First-principles data

PbVN2 in R-3m by DFT (PBEsol) → unit-cell edge length a 2.989 Å, c-axis lattice parameter 19.44 Å, density ρ 9.481 g/cm^3, average nearest-neighbor distance ⟨dNN⟩ 2.207 Å
tetragonal Ba₂TiSnO₆ in P4/mmm by DFT (PBEsol) → unit-cell edge length a 4.067 Å, c-axis lattice parameter 8.097 Å, density ρ 6.659 g/cm^3, average nearest-neighbor distance ⟨dNN⟩ 2.166 Å
tetragonal Sr₂TiNbO₆ in P4/mmm, (001) biaxial strain, ε = +1.5% by DFT (r2SCAN) → unit-cell edge length a 5.700 Å, c-axis lattice parameter 3.954 Å, density ρ 5.326 g/cm^3, average nearest-neighbor distance ⟨dNN⟩ 2.160 Å, shortest O–X distance (X in the first shell) 1.977 Å, longest O–neighbour distance in the first coordination sphere 2.018 Å
orthorhombic NbW₃Se₈ in Imm2, under an applied pressure of 2 GPa by PBE+D3(BJ) → unit-cell edge length a 3.294 Å, b-axis lattice constant 24.80 Å, c-axis lattice parameter 5.706 Å, density ρ 9.091 g/cm^3, average nearest-neighbor distance ⟨dNN⟩ 2.534 Å, shortest Se–X distance (X in the first shell) 2.526 Å
2H-WTe₂ by rev-vdW-DF2 → unit-cell edge length a 3.549 Å, c-axis lattice parameter 14.12 Å, density ρ 9.466 g/cm^3, average nearest-neighbor distance ⟨dNN⟩ 2.743 Å, shortest W–X distance (X in the first shell) 2.743 Å, longest W–neighbour distance in the first coordination sphere 2.743 Å; vs experiment: WTe2 (orthorhombic, Pmn21): density = 9.43 g/cm³ (298 K)
orthorhombic HfZrTi₂O₈ in Amm2 by DFT (PBEsol) → unit-cell edge length a 3.477 Å, b-axis lattice constant 6.949 Å, c-axis lattice parameter 10.27 Å, density ρ 6.601 g/cm^3, average nearest-neighbor distance ⟨dNN⟩ 1.980 Å
trigonal InF₃ in P3̄m1, under an applied pressure of 12 GPa by DFT (PBEsol) → unit-cell edge length a 3.649 Å, c-axis lattice parameter 4.057 Å, density ρ 6.099 g/cm^3, average nearest-neighbor distance ⟨dNN⟩ 2.108 Å, average distance from the In site to its 8 nearest neighbors 2.147 Å; vs experiment: InF3 (hexagonal, R-3c) at ambient pressure: density = 4.39 g/cm³ (298 K)
hexagonal WSnS₄ in P6̄m2, (0001) biaxial strain, ε = +2.4% by PBE+D3(BJ) → unit-cell edge length a 3.442 Å, c-axis lattice parameter 11.87 Å, density ρ 5.873 g/cm^3, average nearest-neighbor distance ⟨dNN⟩ 2.525 Å, shortest S–X distance (X in the first shell) 2.480 Å, longest S–neighbour distance in the first coordination sphere 2.571 Å
monoclinic ordered Sn₀.₅Si₀.₅O₂ in P2₁ by DFT (PBE) → unit-cell edge length a 7.593 Å, b-axis lattice constant 7.587 Å, c-axis lattice parameter 7.597 Å, density ρ 3.199 g/cm^3, average nearest-neighbor distance ⟨dNN⟩ 1.744 Å, angle β between the conventional lattice vectors a and c 90.05 degrees
orthorhombic WGeSi in Amm2 by DFT (r2SCAN) → unit-cell edge length a 9.257 Å, b-axis lattice constant 4.625 Å, c-axis lattice parameter 7.984 Å, density ρ 11.06 g/cm^3, average nearest-neighbor distance ⟨dNN⟩ 2.615 Å, shortest Ge–X distance (X in the first shell) 2.602 Å
trigonal TaSn₂Se₆ in P3̄m1, (0001) biaxial strain, ε = +3% by PBE+D3(BJ) → unit-cell edge length a 3.820 Å, c-axis lattice parameter 17.79 Å, density ρ 6.589 g/cm^3, average nearest-neighbor distance ⟨dNN⟩ 2.707 Å, shortest Se–X distance (X in the first shell) 2.669 Å, longest Se–neighbour distance in the first coordination sphere 2.726 Å
cubic SrLaFeTiO₆ in F4̄3m, -0.75% strain applied along the [111] axis by DFT (PBEsol) → unit-cell edge length a 7.631 Å, density ρ 6.372 g/cm^3, average nearest-neighbor distance ⟨dNN⟩ 2.049 Å, shortest Sr–X distance (X in the first shell) 2.687 Å, longest Sr–neighbour distance in the first coordination sphere 2.707 Å, average strain perpendicular to the loading direction 0.215 %
MgSnO2 in P21/m, +1% uniaxial strain along [010] by DFT (PBEsol) → unit-cell edge length a 4.974 Å, b-axis lattice constant 3.543 Å, c-axis lattice parameter 7.449 Å, density ρ 4.550 g/cm^3, average nearest-neighbor distance ⟨dNN⟩ 2.034 Å, shortest Mg–X distance (X in the first shell) 1.993 Å
moissanite-6H (SiC), +1% strain applied along the [112̄0] axis by DFT (PBE) → unit-cell edge length a 3.098 Å, c-axis lattice parameter 15.17 Å, density ρ 3.149 g/cm^3, average nearest-neighbor distance ⟨dNN⟩ 1.896 Å, shortest Si–X distance (X in the first shell) 1.895 Å, longest Si–neighbour distance in the first coordination sphere 1.905 Å; vs experiment: unstrained SiC (6H, P63mc): a = 3.081, c = 15.117 Å (297 K, Debye-Scherrer); unstrained SiC (α (6H), P63mc): density = 3.2 g/cm³
NbWTe4 in P-6m2, +0.5% uniaxial strain along [1-100] by rev-vdW-DF2 → unit-cell edge length a 3.613 Å, c-axis lattice parameter 13.87 Å, density ρ 8.361 g/cm^3, average nearest-neighbor distance ⟨dNN⟩ 2.770 Å, shortest Nb–X distance (X in the first shell) 2.793 Å, longest Nb–neighbour distance in the first coordination sphere 2.796 Å
trigonal PbIrPAs in P3m1, (0001) biaxial strain, ε = +1% by DFT (r2SCAN) → unit-cell edge length a 3.768 Å, c-axis lattice parameter 8.272 Å, density ρ 8.251 g/cm^3, average nearest-neighbor distance ⟨dNN⟩ 2.425 Å, shortest P–X distance (X in the first shell) 2.259 Å, longest P–neighbour distance in the first coordination sphere 2.259 Å
orthorhombic CoCuZn₄Hg₄ in Cmm2, -3.6% strain applied along the [100] axis by DFT (PBE) → unit-cell edge length a 5.796 Å, b-axis lattice constant 8.425 Å, c-axis lattice parameter 16.77 Å, density ρ 9.623 g/cm^3, average nearest-neighbor distance ⟨dNN⟩ 2.506 Å, shortest Cu–X distance (X in the first shell) 2.438 Å
orthorhombic PdNi₃ in Cmmm, -0.5% strain applied along the [001] axis by DFT (PBE) → unit-cell edge length a 5.150 Å, b-axis lattice constant 7.226 Å, c-axis lattice parameter 2.607 Å, density ρ 9.671 g/cm^3, average nearest-neighbor distance ⟨dNN⟩ 2.573 Å, shortest Ni–X distance (X in the first shell) 2.573 Å
BP in P63/mmc by rev-vdW-DF2 → unit-cell edge length a 3.210 Å, c-axis lattice parameter 7.132 Å, density ρ 2.180 g/cm^3, average nearest-neighbor distance ⟨dNN⟩ 1.853 Å, shortest B nearest-neighbor distance 1.853 Å; vs experiment: BP (cubic, F-43m): density = 2.97 g/cm³
Zn2SeTe in R3m, +1% uniaxial strain along [0001] by DFT (PBEsol) → unit-cell edge length a 4.134 Å, c-axis lattice parameter 20.49 Å, density ρ 5.540 g/cm^3, average nearest-neighbor distance ⟨dNN⟩ 2.495 Å, shortest Se–X distance (X in the first shell) 2.447 Å, longest Se–neighbour distance in the first coordination sphere 2.504 Å
orthorhombic BaCeNCl₃ in Ima2, (001) biaxial strain, ε = +3.6% by DFT (PBE) → unit-cell edge length a 6.447 Å, b-axis lattice constant 7.083 Å, c-axis lattice parameter 14.84 Å, density ρ 3.899 g/cm^3, average nearest-neighbor distance ⟨dNN⟩ 2.700 Å, shortest N–X distance (X in the first shell) 2.099 Å
LiCuIn2Se4 in I-4, -0.5% biaxial strain in the (001) plane by DFT (PBEsol) → unit-cell edge length a 5.801 Å, c-axis lattice parameter 11.79 Å, density ρ 5.155 g/cm^3, average nearest-neighbor distance ⟨dNN⟩ 2.464 Å, shortest In–X distance (X in the first shell) 2.600 Å, longest In–neighbour distance in the first coordination sphere 2.604 Å
monoclinic ordered NiGe₀.₁₂₅Si₀.₈₇₅ in Cm, (001) biaxial strain, ε = -0.5% by DFT (PBEsol) → unit-cell edge length a 11.07 Å, b-axis lattice constant 6.652 Å, c-axis lattice parameter 5.179 Å, density ρ 6.435 g/cm^3, average nearest-neighbor distance ⟨dNN⟩ 2.271 Å, shortest Ni–X distance (X in the first shell) 2.251 Å
Y3Sc4GaN8 in Pmmm by DFT (PBEsol) → unit-cell edge length a 3.264 Å, b-axis lattice constant 6.493 Å, c-axis lattice parameter 9.225 Å, density ρ 5.336 g/cm^3, average nearest-neighbor distance ⟨dNN⟩ 2.260 Å, shortest N–X distance (X in the first shell) 2.229 Å
Ta3NbS10 in P4mm by DFT (PBE) → unit-cell edge length a 6.510 Å, c-axis lattice parameter 11.38 Å, density ρ 3.292 g/cm^3, average nearest-neighbor distance ⟨dNN⟩ 2.332 Å
rhombohedral LuYAl₂O₆ in R32, (0001) biaxial strain, ε = +1% by DFT (PBE) → unit-cell edge length a 5.332 Å, c-axis lattice parameter 12.62 Å, density ρ 6.633 g/cm^3, average nearest-neighbor distance ⟨dNN⟩ 1.976 Å, shortest Lu–X distance (X in the first shell) 2.196 Å, longest Lu–neighbour distance in the first coordination sphere 2.196 Å
orthorhombic MnCoNi₂ in Pmmm by DFT (PBEsol) (remark: not the ground state) → unit-cell edge length a 2.470 Å, b-axis lattice constant 3.538 Å, c-axis lattice parameter 4.941 Å, density ρ 8.893 g/cm^3, average nearest-neighbor distance ⟨dNN⟩ 2.443 Å, shortest Ni–X distance (X in the first shell) 2.416 Å
trigonal InGaNSb in P3m1, (0001) biaxial strain, ε = -2% by DFT (PBEsol) → unit-cell edge length a 3.793 Å, c-axis lattice parameter 6.718 Å, density ρ 6.354 g/cm^3, average nearest-neighbor distance ⟨dNN⟩ 2.171 Å, shortest Sb–X distance (X in the first shell) 2.570 Å, longest Sb–neighbour distance in the first coordination sphere 2.892 Å
triclinic SiO₂ in P1 by DFT (PBEsol) → unit-cell edge length a 4.938 Å, b-axis lattice constant 7.111 Å, c-axis lattice parameter 7.119 Å, density ρ 1.927 g/cm^3, average nearest-neighbor distance ⟨dNN⟩ 1.622 Å; vs experiment: density = 2.281 g/cm³ (α-tridymite, triclinic (pseudo-orthorhombic))
monoclinic CuCo₂CrO₄ in C2/m, (001) biaxial strain, ε = +1% by DFT (PBEsol) → unit-cell edge length a 11.59 Å, b-axis lattice constant 2.876 Å, c-axis lattice parameter 4.882 Å, density ρ 6.148 g/cm^3, average nearest-neighbor distance ⟨dNN⟩ 1.892 Å, shortest Cr–X distance (X in the first shell) 1.893 Å
tetragonal Ta₃Co₅Si₂ in P4/mbm by DFT (PBE) → unit-cell edge length a 8.684 Å, c-axis lattice parameter 3.445 Å
PtRu2GaAl2 in Cmmm, at 10 GPa by DFT (PBE) → unit-cell edge length a 4.180 Å, b-axis lattice constant 12.51 Å, c-axis lattice parameter 3.058 Å, density ρ 10.82 g/cm^3, average nearest-neighbor distance ⟨dNN⟩ 2.553 Å, shortest Ga–X distance (X in the first shell) 2.542 Å